DFT results

Sn-O bond breaking by HF2⁻(aq) in SnO2 modeled as a Sn(OH)3-OSn(OH)3 cluster, no added explicit waters, c(etchant) = 1 mol dm⁻³, path starting with coordination of the new group to the metal by ωB97M-V/SMD//B3LYP-D4 (remark: this method missed its lab check; includes the metal's uptake of water; the metal may hold too few waters; with so few waters the separated reactants lie too high, so the etchant seems too reactive; forms with a further bridge, which can be much lower, were left out) → ΔE(INT3) from separated reactants, intact bond and new non-H2O group on the metal -163.2 kJ mol⁻¹, electronic energy of TS4 (Sn–O bond cleavage) relative to the separated reactants -112.1 kJ mol⁻¹
Cu2O (Pn-3m), interstitial H, net spin 1 μB at charge 0 and 0 μB at charge -1, in a metastable form at charge -1 by DD-r2SCAN (remark: such values missed their lab check) → vertical PL energy, conduction band electron captured by the defect at q = 0 0.26 eV, vertical optical ionization energy, electron to the conduction band, initial charge state -1 0.56 eV, Eem for hole capture at q = -1 (vertical, if radiative) 1.59 eV, vertical optical ionization energy, hole to the valence band, initial charge state 0 1.88 eV
loss of one H atom from adsorbed (CH3)3CNH2 to the Ru(0001) surface, leaving CH3C(CH2)(CH3)NH2* and H*, at a CH2CHCH2 precoverage of 2.9 per nm², simulation cell of 1.02 nm² in the surface plane by RPBE//rev-vdW-DF2 → transition-state destabilization relative to the clean surface, both energies referenced to the gas (positive = less stable) 1.13 eV
amorphous phase of In-Ga-Zn-O with 2:1:1 cation stoichiometry, O atom (neighbours Ga at 1.80 Å (which has 4 O), In at 2.05 Å (6 O), In at 2.16 Å (6 O); 2.2 Å from the defect) at an O vacancy (charge +2; the missing O was bonded to 1 In and 2 Ga; nearest metals Ga at 2.3 Å, In at 2.5 Å, Ga at 2.6 Å, In at 3.1 Å and In at 3.6 Å), broadening of 1 eV, energy axis shifted so the ZnO peak matches experiment by LAK with a full core hole on r2SCAN geometries (remark: not checked against measurements; a learned potential made the glass) → absolute height of the 1st of 2 peaks in the oxygen K-edge absorption spectrum 1.04 Mb, O K-edge XAS peak cross-section (peak 2 of 2) 0.36 Mb
monoclinic HfO2 (No. 14), V_O-Ba_Hf associate, charge -3, spin 1/2, on the O site with 3 Hf at a mean 2.08 Å, about C1 symmetry, nucleus: O with 4 Hf at 2.11 to 2.41 Å, 2.41 Å from the atom with the most spin by r2SCAN on HSE06 geometries (remark: in a test radical the isotropic part was over 25% off the all-electron value) → isotropic part of the ¹⁷O hyperfine tensor -9.04 MHz, anisotropic ¹⁷O hyperfine coupling constant b (A∥ = a + 2b) -1.36 MHz
HfO2 on Si(001), Si dangling bond (backed by two Si and one O) (charge +1; 0.9 Å into the Si from the interface; nearest its centre are Si at 0.0 Å, O at 1.6 Å and Si at 2.3 Å) in a stack by PBEsol on HSE06 geometries (remark: atoms' shifts narrowly missed their lab check; one small model of the interface) → initial-state contribution to the defect-induced Si 2p binding-energy shift of an atom 3.4 Å from the defect's center 0.39 eV, mean defect-induced chemical shift of the silicon 2p binding energy (initial state, 2 atoms, lower-valued of 2 environments at 3.8 Å from the defect centre) 0.25 eV, defect-induced initial-state Si 2p binding-energy shift for one atom 3.8 Å from the defect center (higher-valued of 2 site types at that distance) 0.32 eV, initial-state contribution to the defect-induced O 1s binding-energy shift of an atom 3.8 Å from the defect's center 0.08 eV, defect-induced initial-state Si 2p binding-energy shift averaged over 2 atoms 3.9 Å from the defect center 0.29 eV, initial-state contribution to the defect-induced O 1s binding-energy shift of an atom 3.9 Å from the defect's center 0.15 eV
non-crystalline HfO2 layer over a non-crystalline In3GaZn2O8 underlayer, Hf atom (bonded to 6 O at 2.02 to 2.47 Å and 1 H at 2.33 Å; bonded to the added H; 4.5 Å into the amorphous HfO2 from the interface) at interstitial H (charge +1; 5.6 Å into the amorphous HfO2 from the interface) in a stack by PBEsol ΔSCF on HSE06 geometries (remark: atoms' shifts narrowly missed their lab check; one small model of the interface; the frozen core made Hf's shifts 21% too large in test molecules) → Hf 4f binding energy shift with respect to the same atom without the defect 0.43 eV, Hf 4f chemical shift due to initial-state effects, relative to the same atom in the defect-free system 0.44 eV, screening part of the defect-induced Hf 4f core-level shift (same atom, with vs. without the defect) -0.01 eV
Al substituting for Mo at the tetragonal MoSi2(110)/N-terminated WC-type TaN(0001) coincidence interface, solute coverage 1 atom per 0.71 nm², 4:9 coincidence cell, 0.1° rotation, TaN strained 2.8% and 2.5% by r2SCAN meta-GGA (remark: this method missed its lab check; an idealized interface, with no sites tried inside the TaN; a lower, rearranged form isn't counted; may not be fully relaxed; the host has moments that may be an artifact; the fracture surfaces are metastable) → ΔW_sep per solute atom (Rice-Wang), solute on the TaN fracture surface, negative for embrittlement -1.81 eV, areal change in work of separation caused by the solute (negative if embrittling), solute on the TaN fracture surface -0.41 J/m²
β-Si3N4(0001) with 6.0 NH2 and 6.0 NH per nm², band of the symmetric N-H stretch of NH2 bonded to Hf (3 modes per cell) at the reacting site before the step N-H* + N-Hf(NH2)3* → (N)2Hf(NH2)2* + NH3 (earlier: HfCl4 binds at N-H and loses Cl as HCl, then NH3 replaces the grafted group's Cl with NH2, releasing HCl (three times)), 1.5 nm² cell by rev-vdW-DF2 → average interatomic distance in the bonds that stretch 1.023 Å
gas-phase protolysis Rh(hfac)(CO)2 + CH3CH(CH3)OH → Rh(CH3CH(CH3)O)(CO)2 + Hhfac, Hhfac: hexafluoroacetylacetone (enol), hfac: hexafluoroacetylacetonate by r2SCAN-D4//ωB97X-D3(BJ) (remark: the same calculation in ωB97M-V missed its lab check on transition metals' reaction enthalpies) → ΔHr(T = 298 K) 122.9 kJ mol⁻¹
CuAu-I ordered InGaAs2 (No. 115), Ga-site vanadium, atomically ordered alloy, global-minimum geometry for each charge state q by HSE06 hybrid DFT (remark: not checked against measurements) → defect relaxation volume for q = 0 1.3 Å^3, rate of change of formation energy with (001) in-plane biaxial tensile strain at charge 0 -20 meV/%, change in defect formation energy per % tensile strain, uniaxial stress along tetragonal [100], in charge state 0 -10 meV/%
decomposition of Si2Cl6* to SiCl2SiCl3* + Cl* over silicon-terminated Mo3Si(110) with preadsorbed bromine (5.9 atoms/nm²), simulation cell of 1.35 nm² in the surface plane by RPBE//rev-vdW-DF2 (remark: DFT didn't follow the whole path; the reactant is unbound in this method, so this means little) → Ea from the adsorbed reactant 2.26 eV
OSG (SiCOH) with a Si-CH2-Si to Si-O-Si ratio of 1:3 (Si32C16O48H32 cell), reaction Si-O + CH3OH → Si-OCH3 + H-O of one molecule with one Si-O bond, average of 3 typical bonds by r2SCAN+rVV10 (remark: this method missed its lab check on reaction energies; the glass is a bond-switching model) → overall reaction energy from the free gas molecule and guest-free glass to the product (negative if downhill) 1.07 eV
baddeleyite (ZrO2), point defect La_Zr, charge +2, spin 3/2, about C1 symmetry, nucleus: Zr with 7 O at 2.03 to 2.33 Å, 9.43 Å from the atom with the most spin by HSE06 hybrid DFT (remark: a lower, rearranged state exists) → ⁹¹Zr quadrupole coupling constant CQ 25.8 MHz, η_EFG 0.85, ∫(ρ↑ − ρ↓) dV over the atom's Voronoi cell 0.005 electrons, integrated s spin density inside the atomic PAW sphere 0.001 electrons, l = 1 component of the spin population in the atom's PAW sphere 0.002 electrons, integrated d spin density inside the atomic PAW sphere 0.001 electrons
polar orthorhombic HfO2 (space group 29) with cation-site Er at 6.25% and compensating O vacancies on 1.56% of the O sublattice, uniform cation-plane-crossing switching path through Pbcm (oxygen crosses), (001) film, ε_biax = 0%, one quasirandom Hf30Er2O63 cell by HSE06 on r2SCAN+rVV10 geometries (remark: 4f levels left out) → computed E_gap (at the transition state) 4.8 eV
a-GaZnO (Ga:Zn = 1:2), Zn atom (neighbours O at 1.91, 1.97 and 2.03 Å; H at 1.66 Å; nearest metal Zn at 2.83 Å; 1.66 Å from the defect) at an O vacancy holding one H (charge +1; as H on metal; the missing O was bonded to 4 Zn; nearest metals Zn at 1.7 Å, Zn at 1.9 Å, Zn at 2.1 Å, Zn at 2.4 Å and Zn at 3.4 Å) by HSE06 ΔSCF on r2SCAN geometries (remark: not checked against measurements; a learned potential made the glass; without the cell's charged background, about 0.2 eV higher per unit of positive charge) → Zn 2p core-level binding energy shift relative to the Zn average in the defect-free film 0.55 eV
alpha-Bi2Te3, point defect Na_Bi, optimal growth conditions for doping, Na at -1.89 eV and Bi at -0.67 eV on a chemical-potential scale where the pure elements are 0 by r2SCAN+rVV10 with HSE06 band edges (remark: not checked against measurements) → E_f(q = -2, EF = E_VBM) 1.25 eV, formation energy (EF = Eg/2) 0.40 eV
AlN(0001) with 75% of the surface Al atoms terminated by OH and 25% by H2O, after replacement of 9.0 OH/nm² with Br, lateral cell area of 1.00 nm² by r2SCAN+rVV10 (remark: a rebuilt layer, which a real surface needn't reach; the polar slab has an unscreened field; the starting surface has a lower form) → mean atoms-in-molecules (AIM) charge by Bader partitioning for added Br with Al coordination number 1 -0.79 e, average Br–Al bond length of added Br bonded to 1 Al 2.289 Å
a free-standing (100) film of 6 cation layers cut from polar orthorhombic (Pca21) ZrO2, polar axis c, 1×2 cell, bare, doped with 2 Lu for Zr and 1 O vacancy per 51 Å² cell, dopants in the outermost cation layer by one-shot HSE06 on r2SCAN+rVV10 orbitals and geometries (remark: not checked against measurements; the doped film is only metastable; the k-mesh can miss a band edge; 4f levels left out) → ionisation potential of the dopant-side surface 7.80 eV, VBM depth below the far-side vacuum level 8.34 eV, dopant-side electron affinity 2.72 eV, χ (surface far from the dopants) 3.26 eV, computed E_gap (counting any surface states) 5.1 eV
P21/c-phase HfO2 with 6.25% of cation sites Y, 3.12% of cation sites Ce and 1.56% of O sites vacant to compensate charge, fully relaxed, single Hf29Y2CeO63 SQS by HSE06 hybrid DFT → mean static k value at fixed strain 17.6, lowest principal static κ at fixed strain 15.2, intermediate principal static κ at fixed strain 18.1, maximum principal value of the clamped static dielectric tensor (constant strain) 19.4
the reaction cyclo[C(CF3)CHC(CF3)OSiHO]* → cyclo[C(CF3)CHC(CF3)OSiO]* + H* on Ir(111) by harmonic transition-state theory on optB88-vdW//rev-vdW-DF2 (remark: the same calculation in rev-vdW-DF2 missed its lab check on barriers; the saddle is mainly another motion than the bond's breaking) → log10(k1/s⁻¹), forward step, T = 200 °C 5.5, log10(k1/s⁻¹), forward step, T = 300 °C 6.9, log10(k1/s⁻¹), forward step, T = 400 °C 7.9, log10(k_rev/s⁻¹) at 300 °C, per site at unit coverages 8.1
AbbA BaaB bilayer of GaSe-type In2SeTe with an Te/Te interface, atomic planes Se-In-In-Te-Te-In-In-Se from the bottom, stacking order: bottom → top, anions: uppercase by optB86b-vdW (remark: not checked against measurements) → E_VBM − E_vac (top side) -5.662 eV, E_CBM w.r.t. the vacuum above the top surface -4.836 eV
fcc Cu symmetric tilt Σ5 (310)/[001] GB with Fe solute, most favorable segregation site, 1 solute per 0.81 nm² by r2SCAN meta-GGA → nearest Cu neighbor distance of the Fe solute 2.59 Å, net Bader charge of the Fe solute 0.56 e, Hirshfeld magnetic moment of the Fe solute 3.15 μ_B, Voronoi volume of the Fe solute 14.3 Å^3
normal spinel MgAl2O4, Mg-site vanadium by r2SCAN with HSE06 band edges (remark: less sure for a partly filled d or f shell; an unsure finite-size correction; the host's gap may be too narrow; this method missed its lab check) → trap level Et − Ev (3+/2+) 1.75 eV, trap depth Ec − Et (3+/2+) 5.43 eV